Simulation summary

* rock-salt niobium carbide (space group Fm-3m), antimony-on-niobium substitution, on 1 of 16 sublattice sites: TM (remark: doubtful: it includes the strain energy of another functional's geometry) energy of substitution 5.54 eV